{"compound": "Cu₅Au₆Ga", "space_group": "Immm", "method": "DFT-r2SCAN", "electronic DOS at the Fermi energy [per eV per atom]": 0.30}